Calculated properties

- Cu(ClO$_{4}$)$_{2}$·8H$_{2}$O (P2$_{1}$/c, No. 14): r2SCAN+rVV10 magnetic moment 0.03 μ_B/atom
- tungsten(VI) oxide (P$\bar{4}$2$_{1}$m, No. 113), oxygen-site carbon, site 4e at 0.24 0.74 0.51, in the growth that favours it most: r2SCAN with HSE06 band edges (remark: further charges may be stable; The perfect crystal gains by a distortion that a defect or a carrier set off in another calculation, so it is probably unstable at 0 K, and these numbers are for the undistorted form) formation energy E$_{f}$ of the defect with charge +4 for a Fermi level at the top of the valence band -6.42 eV